Simulation summary

amorphous HfO2 with 6.7 OH per nm², HfCl4 adsorbed on a full inhibitor layer of trimethoxy(phenyl)silane (bound by SiPh(OMe)3 + H* → SiC8H11O2* + CH4O; 2.5 per nm²), less one molecule per cell,, 1.19 nm² cell, gas at 10 Pa by transition-state theory on HSE06-D3(BJ)//r2SCAN+rVV10 (remark: not checked against measurements; one patch of a glass that a learned potential made; the reference layer relaxed to a lower form; with estimated vibrations) -> log10 of the equilibrium fractional coverage by the intact molecule, ignoring reactions (250 °C) 0.0
amorphous Si3N4 with surface densities of 4.3 NH2 and 4.3 NH per nm², tetrakis(ethylmethylamido)hafnium adsorbed on a full inhibitor layer of acetylacetone (enol) (bound by Hacac + NH2* → C5H7O2* + NH3; 3.4 per nm²), less one molecule per cell,, 1.16 nm² periodic slab, gas held at 10 Pa by transition-state theory on optB88-vdW//r2SCAN+rVV10 (remark: not checked against measurements; crowded by its periodic images; one patch of a glass that a learned potential made; the slab has a lower form; with estimated vibrations) -> log10 of the equilibrium fractional coverage by the intact molecule, ignoring reactions (250 °C) -4.6
amorphous SiO2 with 4.1 Si-CH3 per nm², butanethiol adsorbed, 1.45 nm² cell, gas at 10 Pa by transition-state theory on rev-vdW-DF2//r2SCAN+rVV10 (remark: not checked against measurements; one patch of a glass that a learned potential made; the slab may have a lower form) -> log10 of the equilibrium fractional coverage by the intact molecule, ignoring reactions (250 °C) -8.1
Cu2O(100) with 5.6 bridging OH per nm² (a model of copper's native oxide), bis(ethylcyclopentadienyl)ruthenium adsorbed on a full inhibitor layer of acetylacetone (enol) (bound by Hacac + OH* → C5H7O2* + H2O; 2.8 per nm²), less one molecule per cell,, 1.43 nm² cell, gas at 10 Pa by transition-state theory on r2SCAN+rVV10 (remark: not checked against measurements; with estimated vibrations) -> log10 of the equilibrium fractional coverage by the intact molecule, ignoring reactions (250 °C) -6.3
amorphous Al2O3 surface with an OH density of 7.2 nm⁻², MoOF4 adsorbed on a full inhibitor layer of (dimethylamino)trimethylsilane (bound by SiMe3(NMe2) + H* → SiC3H9* + C2H7N; 2.7 per nm²), less one molecule per cell,, 1.11 nm² periodic slab, gas held at 10 Pa by transition-state theory on optB88-vdW//r2SCAN+rVV10 (remark: not checked against measurements; one patch of a glass that a learned potential made; the slab has a lower form; with estimated vibrations) -> log10 of the equilibrium fractional coverage by the intact molecule, ignoring reactions (400 °C) -2.7
clean (110) facet of Mo, Mo(CO)6 adsorbed on a full inhibitor layer of butanoic acid (bound by nPrCOOH → C4H7O* + O* + ½ H2; 3.9 per nm²), less one molecule per cell,, 1.54 nm² periodic slab, gas held at 10 Pa by transition-state theory on rev-vdW-DF2//r2SCAN+rVV10 (remark: not checked against measurements; it binds more strongly between the inhibitors; rates may be too high at low temperature; with estimated vibrations) -> log10 of the equilibrium fractional coverage by the intact molecule, ignoring reactions (250 °C) -10.2
bare TiN(100) slab, tricarbonyl(trimethylenemethane)ruthenium adsorbed on a full inhibitor layer of methanethiol (bound by MeSH → CH3S* + ½ H2; 6.2 per nm²), less one molecule per cell,, 1.78 nm² periodic slab, gas held at 10 Pa by transition-state theory on r2SCAN+rVV10 (remark: not checked against measurements; with estimated vibrations) -> log10 of the equilibrium fractional coverage by the intact molecule, ignoring reactions (250 °C) -11.1
clean (111) facet of Cu, MoCl5 adsorbed on a full inhibitor layer of 3-hexyne (bound by hexyne → C6H9* + ½ H2; 2.7 per nm²), less one molecule per cell,, 1.48 nm² periodic slab, gas held at 10 Pa by transition-state theory on optB88-vdW//r2SCAN+rVV10 (remark: not checked against measurements; the inhibitors move aside, over an unknown barrier; with estimated vibrations) -> log10 of the equilibrium fractional coverage by the intact molecule, ignoring reactions (400 °C) 0.0